Relaxed structures from a DFT study of the reaction MoOCl4* → MoOCl3* + Cl* on Si-terminated tetragonal MoSi2(112) precovered with 3.2 N(CH3)2 per nm²

They can include metastable forms and reference structures, such as a clean host or a free molecule. Learned potentials proposed many of the starting structures, and made any amorphous part.

A slab (C8H24Mo24N4Si60), relaxed in rev-vdW-DF2 with the first 48 atoms held:
120
Lattice="12.8556 0 0 -3.222 9.6417 0 0 0 25" pbc="T T F"
Si 3.178 3.18 6
Si 9.606 3.18 6
Si -0.039 6.394 6
Si 6.389 6.394 6
Si 3.172 9.608 6
Si 9.6 9.608 6
Si 5.609 2.397 6.673
Si 12.036 2.397 6.673
Si 2.392 5.611 6.673
Si 8.82 5.611 6.673
Si -0.825 8.825 6.673
Si 5.603 8.825 6.673
Mo 1.581 1.583 7.321
Mo 8.009 1.583 7.321
Mo 4.793 4.797 7.321
Mo 11.22 4.797 7.321
Mo 1.576 8.011 7.321
Mo 8.004 8.011 7.321
Si 3.982 0.769 7.968
Si 10.41 0.769 7.968
Si 0.765 3.983 7.968
Si 7.193 3.983 7.968
Si 3.977 7.197 7.968
Si 10.404 7.197 7.968
Si 3.196 3.199 8.641
Si 9.624 3.199 8.641
Si -0.02 6.413 8.641
Si 6.407 6.413 8.641
Si 3.191 9.627 8.641
Si 9.619 9.627 8.641
Mo 5.597 2.385 9.289
Mo 12.024 2.385 9.289
Mo 2.38 5.599 9.289
Mo 8.808 5.599 9.289
Mo -0.836 8.813 9.289
Mo 5.591 8.813 9.289
Si 1.57 1.571 9.937
Si 7.997 1.571 9.937
Si 4.781 4.785 9.937
Si 11.209 4.785 9.937
Si 1.564 7.999 9.937
Si 7.992 7.999 9.937
Si 4 0.787 10.609
Si 10.428 0.787 10.609
Si 0.784 4.001 10.609
Si 7.212 4.001 10.609
Si 3.995 7.215 10.609
Si 10.423 7.215 10.609
Mo -0.021 6.408 11.24
Mo 3.195 3.197 11.251
Mo 9.619 3.201 11.258
Mo 6.402 6.408 11.255
Mo 3.189 9.618 11.251
Mo 9.62 9.625 11.256
Si 5.613 2.412 11.846
Si 2.4 5.616 11.848
Si 12.04 2.401 11.861
Si 8.822 5.623 11.873
Si -0.822 8.831 11.861
Si 5.607 8.833 11.867
Si 4.796 4.795 12.732
Si 11.231 4.785 12.747
Si 1.562 8.007 12.737
Si 1.581 1.575 12.769
Si 8.018 1.563 12.751
Si 8.005 7.991 12.785
Mo 4.014 0.798 13.141
Mo 10.437 0.791 13.137
Mo 0.799 4.013 13.138
Mo -2.407 7.224 13.148
Mo 7.231 4.017 13.156
Mo 4.013 7.235 13.162
Si 9.644 3.147 13.834
Si 3.196 3.16 13.848
Si -0.036 6.374 13.821
Si 6.411 6.366 13.844
Si 3.176 9.559 13.845
Si 9.613 9.57 13.84
Si 5.782 2.327 14.293
Si 2.442 5.621 14.307
Si -0.639 2.3 14.469
Si 9.062 5.523 14.498
Si -0.669 8.791 14.486
Si 5.786 8.791 14.494
N -0.624 2.408 16.216
H -1.048 4.473 16.177
N 8.899 5.541 16.241
N -0.522 8.736 16.22
N 5.614 8.846 16.222
H 3.733 0.925 16.327
H 9 7.645 16.304
H 9.936 0.994 16.388
H -1.529 6.897 16.446
H 4.481 7.076 16.369
H 8.666 3.46 16.494
H 12.595 0.367 16.6
C -0.619 3.717 16.85
C 8.598 6.808 16.894
C 3.502 0.055 16.957
C 9.288 0.347 16.997
C 8.392 4.402 16.988
H 7.504 6.962 16.994
C -0.913 7.595 17.029
C 4.743 7.959 16.97
C -0.17 1.346 17.094
H 0.405 4.045 17.128
H 7.285 4.426 17.082
H 3.798 8.465 17.258
H 1.237 9.25 17.295
H 8.43 0.952 17.355
H 0.89 1.481 17.388
H -0.022 7.049 17.401
H -1.232 3.693 17.771
H 9.855 0.013 17.887
H 2.959 0.404 17.856
H 9.045 6.839 17.905
H 5.241 7.621 17.898
H -1.497 7.923 17.91
H 12.079 1.324 18.019
H 8.823 4.398 18.006
